an O vacancy near the interface of Al2O3 on cation-terminated In0.5Ga0.5As(001), 2.0 Å into the amorphous Al2O3 from interface 1, the upper cation-terminated (001) face of In0.5Ga0.5As against Al2O3, total charge +1, reaction: H in the O vacancy → the vacancy + H on a nearby anion; HISS (remark: one path at one site in one model; the reactants have a lower arrangement; not checked against measurements); barrier for the forward reaction: 0.72 eV
Si dangling bond (three O back bonds) near the interface of SiO₂ with the polar faces of 4H-SiC, 4.6 Å into the amorphous SiO2 from interface 1, the Si face, (0001), of 4H-SiC against SiO2, total charge 0, reaction: Si• + HF → Si-F + H; DFT-HSE06 (remark: one path at one site in one model; the released atom ends up bonded, not free; an end point may not be fully relaxed; more than one step, with one saddle converged; the reactants have a lower arrangement; not checked against measurements); barrier for the forward reaction: 0.93 eV
regular near-interface Si–Si bond in SiO₂/Si(001) model 3, 1.6 Å into the Si from interface 1, total charge 0, reaction: Si-Si + H2 → Si-H + H-Si; DFT-HSE06 (remark: one path at one site in one model; the reactants have a lower arrangement; not checked against measurements); barrier for the forward reaction: 1.71 eV; ΔE = E_final − E_initial: 0.02 eV
an O vacancy near the interface of amorphous HfO2 on amorphous SiO2, 5.5 Å into the amorphous HfO2 from interface 1, total charge +1, reaction: H in the O vacancy → the vacancy + H on a nearby anion; DFT-r2SCAN (remark: one path at one site in one model; not checked against measurements); barrier for the forward reaction: 2.85 eV
Si dangling bond backed by three Si atoms near the interface of SiO₂ on Si₀.₇₅Ge₀.₂₅(001) under strain to Si, 0.8 Å into the Si0.75Ge0.25 from interface 2, total charge 0, reaction: Si• + HF → Si-F + H; HISS (remark: one path at one site in one model; the released atom ends up bonded, not free; not checked against measurements); barrier for the forward reaction: 1.26 eV
a Si dangling bond (backed by three Si) near the interface of Si2N2O on Si(001), 1.0 Å into the Si from interface 2, total charge +1, reaction: Si-H + H in a bond of the channel → bare Si + H2; DFT-r2SCAN (remark: one path at one site in one model; the H2 is bound to the site; the reactants have a lower arrangement; the same calculation in HSE06 missed its lab check); barrier for the forward reaction: 0.76 eV; ΔE = E_final − E_initial: 0.52 eV
three-Ga-backed As dangling-bond trap near the HfO₂-on-GaAs(110) interface, 1.2 Å into the GaAs from interface 2, the lower (110) face of GaAs against HfO2, total charge +1, reaction: among the atoms of As-H + H on an anion, a step that breaks As-H and O-H and forms As-H and As-H; HISS (remark: one path at one site in one model; a more direct path may be much lower; not checked against measurements); barrier for the forward reaction: 1.77 eV
regular Hf-O bond near the interface of HfO2/nitrided SiO2 on Si(001), 1.1 Å into the amorphous SiO2 from interface 2, the first interface of SiO2 with HfO2, total charge 0, reaction: Hf-O + H2O → Hf-OH + H-O; RPBE (remark: one path at one site in one model; no saddle lies above both ends; not checked against measurements); barrier for the forward reaction: 2.39 eV
O vacancy near the amorphous HfO₂/amorphous InGa₃Zn₂O₈ interface, 6.3 Å into the amorphous InGa3Zn2O8 from interface 1, total charge +1, reaction: H in the O vacancy → the vacancy + H on a nearby anion; DFT-r2SCAN (remark: one path at one site in one model; not checked against measurements); barrier for the forward reaction: 1.07 eV
a Ge dangling bond (backed by three Ge) near the interface of GeO2 on Ge(001), 0.9 Å into the Ge from interface 1, total charge 0, reaction: Ge-H + H2O → Ge-OH + H2; r2SCAN+rVV10 (remark: one path at one site in one model; not checked against measurements); barrier for the forward reaction: 1.75 eV
an O vacancy near the interface of amorphous SiO2 on amorphous InGaZnO4 (model 2), 0.4 Å into the amorphous SiO2 from interface 1, total charge +1, reaction: H in the O vacancy → the vacancy + H on a nearby anion; HISS (remark: one path at one site in one model; an end point may not be fully relaxed; may include a change elsewhere in the stack; more than one step, with one saddle converged; not checked against measurements); barrier for the forward reaction: 2.71 eV
a regular Al-O bond near the interface of amorphous Al2O3 on amorphous In3GaZn2O8, 2.8 Å into the amorphous Al2O3 from interface 2, total charge 0, reaction: among the atoms of Al-O + HF, a step that breaks O-Al, Al-O, Al-O and O-H and forms Al-O, Al-O and O-H; r2SCAN+rVV10 (remark: one path at one site in one model; a more direct path may be much lower; an end point may not be fully relaxed; more than one step, with one saddle converged; not checked against measurements); barrier for the forward reaction: 0.55 eV; reverse activation energy: 0.93 eV